{"compound": "free sheet of graphene", "system": "one impact of a neutral 35 eV Ar atom, incident along the normal, aimed at a point 0.1 Å from the middle of the widest gap between the top atoms, on a line that passes 1.32 Å from C at the top and 1.36 Å from C at the top, slab at 0 K", "method": "r²SCAN molecular dynamics", "remark": "one trajectory, not a mean", "kinetic energy of the remaining atoms at the end of the simulation (169 fs) [eV]": 9.13, "potential energy change at the end of the simulation (169 fs) [eV]": 21.45, "heat carried away to the surrounding material via damping during the entire 169 fs simulation [eV]": 2.96}
{"compound": "reactant complex of the gas-phase ligand exchange SiH3N(CH3)2 + Zn(C2H5)2 → SiH2(CH2CH3)(N(CH3)2) + ZnH(C2H5)", "system": "S = 0", "method": "ωB97X-D3(BJ)", "Zn-H bond distance (bond that forms during the reaction) [Å]": 3.29, "zinc-hydrogen bond order from Mayer analysis for the bond that the reaction forms": 0.00}
{"compound": "capture of a free electron by vapor-phase AlCl2(OSiH3) with dissociation to AlCl2⁻ + SiH3O", "method": "r²SCAN-D4//ωB97X-D3(BJ)", "remark": "not checked against measurements", "thermodynamic threshold (T = 0 K) [eV]": 3.33}
{"compound": "gas-phase dissociation BMe(OtBu) → BMe + OtBu", "method": "CCSD(T)//ωB97X-D3(BJ)", "remark": "not checked against measurements", "0 K bond dissociation energy [eV]": 4.67}
{"compound": "low quartz (SiO2)", "system": "K interstitial, spin-polarized, total moment 1 μB at charge state 0 and 0 μB at charge state -1, not the lowest-energy structure but a metastable one at charge state -1", "method": "DD-r²SCAN", "remark": "one charge is never the lowest (negative U); such values missed their lab check", "Franck–Condon relaxation energy in charge state 0 after a vertical transition from charge state -1 [eV]": 2.01, "Huang–Rhys factor in charge state 0, starting from the geometry of charge state -1": 57, "ħΩ (charge 0, 0/-1 configuration coordinate) [meV]": 31, "Franck–Condon relaxation energy in charge state -1 after a vertical transition from charge state 0 [eV]": 1.66, "Huang–Rhys factor in charge state -1, starting from the geometry of charge state 0": 50, "ħΩ (charge -1, 0/-1 configuration coordinate) [meV]": 28}
{"compound": "the aqueous equilibrium [TeO2(OH)(H2O)]⁻ ⇌ [TeO2(OH)2]²⁻ + H⁺", "method": "PBE0-D3(BJ)/SMD//B3LYP-D4 with 12 explicit outer waters", "remark": "the same calculation in ωB97M-V/SMD missed its lab check; the method's mean absolute error on like measurements is 2.2 log units", "acid ionization constant (pK_a) at 25 °C": 11.6}
{"compound": "SiH(NMe2)3 adsorbed on fluorinated monoclinic ZrO2(-111), with 18.0 F per nm²", "system": "coverage 0.75 per nm², intact", "method": "r²SCAN+rVV10", "remark": "the surface is metastable, as it has a lower form", "d_min(H_ads-Zr_surf) [Å]": 2.35, "largest change in silicon-hydrogen bond length on adsorption [Å]": 0.081, "largest change in silicon-nitrogen bond length on adsorption [Å]": -0.021}
{"compound": "one Ir adatom on 4% biaxially tensile-strained free-standing monolayer 1H-MoS2 with two S vacancies, one on each face, as near as they can be", "method": "RPBE on r²SCAN+rVV10 geometries", "remark": "not checked against measurements; leaving the opening costs more", "penetration barrier through the sheet from the landing site [eV]": 0.53}
{"compound": "rutile-type TiO2–SnO2 superlattice with (100) interfaces", "system": "2 cation layers alternating with 2, unstressed Pc phase, parent rutile axes", "method": "LDA", "remark": "not checked against measurements", "lattice parameter along the a axis [Å]": 4.650, "lattice parameter b [Å]": 4.642, "lattice parameter c [Å]": 3.062, "V_cell/Z [Å3]": 33.05}
{"compound": "B–N bond scission of BN* to B* + N* over the Si termination of tetragonal WSi2(112)", "method": "rev-vdW-DF2", "remark": "not checked against measurements; the surface itself rearranges; an adsorbed atom has sunk below the surface", "energy change of the surface reaction, each species adsorbed on its own [eV]": -0.04}
{"compound": "alpha-quartz GeO2", "system": "Ge vacancy, charge -1, spin 1/2, about C1 symmetry, nucleus: O with 2 Ge at 1.73 to 1.91 Å, part of the defect, 3.87 Å from the atom with the most spin", "method": "HSE06", "remark": "this charge is never the stable one", "isotropic part of the ¹⁷O hyperfine tensor [MHz]": 0.01, "¹⁷O anisotropic hfi parameter (A∥ − a)/2 [MHz]": -0.16, "¹⁷O NQCC [MHz]": -6.33, "electric field gradient asymmetry parameter": 0.77, "Voronoi spin population of the atom [electrons]": 0.000}
{"compound": "amorphous indium gallium zinc oxide with an atomic ratio of In:Ga:Zn = 1:3:2", "system": "Zn atom (bonded to 4 O; 3.55 Å from the defect) at an O vacancy holding one H (charge +1; as H on metal; the missing O was bonded to 2 In, 1 Ga and 1 Zn; nearest metals In at 2.1 Å, In at 2.2 Å, Ga at 2.2 Å, Zn at 2.6 Å and Zn at 3.6 Å)", "method": "HSE06 on r²SCAN geometries", "remark": "such values missed their lab check; a learned potential made the glass", "nuclear quadrupole coupling constant C_Q of ⁶⁷Zn [MHz]": 21.3}
{"compound": "step in which adsorbed Al(CH3)2 and adsorbed TiBr4 react to give adsorbed Al(CH3)2Br and adsorbed TiBr3 on Al-terminated Al3Ti(110)", "method": "harmonic transition-state theory on optB88-vdW//rev-vdW-DF2", "remark": "the same calculation in rev-vdW-DF2 missed its lab check on barriers; an adsorbate has partly split; the program warned about an electronic state; further bonds break past the saddle", "base-10 logarithm of the per-site reverse rate constant in s⁻¹ at 300 °C and unit coverages": 10.9}
{"compound": "a-InGaZnO4 (cooling rate 3 K/ps)", "system": "Ga atom (bonded to 4 O at 1.79 to 1.89 Å), defect-free quenched configuration #4", "method": "HSE06 on r²SCAN geometries", "remark": "such values missed their lab check; a learned potential made the glass", "C_Q(⁷¹Ga) [MHz]": -15.6}
{"compound": "vertical stack of 4 MoSe2 monolayers in the order AbA/CaC/AcA/CbC", "system": "stacking notation starts at the bottom, capitals mark anions", "method": "r²SCAN+rVV10", "separation of the closest atomic planes of layers 1 and 2 (numbered bottom to top) [Å]": 3.250, "separation of the closest atomic planes of layers 2 and 3 (numbered bottom to top) [Å]": 3.244, "separation of the closest atomic planes of layers 3 and 4 (numbered bottom to top) [Å]": 3.250}
{"compound": "bare Mo(110)", "system": "reaction Ru(EtCp)2 → Ru(EtCp)* + EtCp* (Ru(EtCp)2 = bis(ethylcyclopentadienyl)ruthenium) at a full inhibitor layer of pyridine (bound by pyridine → C5H4N* + ½ H2; 4.6 per nm²), 1.54 nm² cell, gas at 10 Pa", "method": "transition-state theory on optB88-vdW//r²SCAN+rVV10", "remark": "not checked against measurements; from a constrained structure, not a true saddle; the final products' energy is unknown; with estimated vibrations", "log10 of the site-normalised net rate (s⁻¹) at 150 °C, parallel reactions not considered": -71.2, "log10 of the site-normalised net rate (s⁻¹) at 250 °C, parallel reactions not considered": -57.9, "log10 of the site-normalised net rate (s⁻¹) at 350 °C, parallel reactions not considered": -48.8}